Simulation summary

Within BEEF-vdW, BaMgYTaO6 [F-43m, No. 216] is found to have a formation enthalpy of -2.99 eV/atom. Within r²SCAN, TaTiNbW4Cr [R-3m, No. 166] (R-3m ordering, 0% unlike pairs) is found to have a formation enthalpy of 0.06 eV/atom. Within LDA, Pd3ZrSSe4 [P3m1, No. 156] (remark: doubtful: it includes the strain energy of another functional's geometry) is found to have a formation enthalpy of -0.53 eV/atom. VHfTaSe6 [R3] was studied in rev-vdW-DF2, where its formation enthalpy equals -0.93 eV/atom.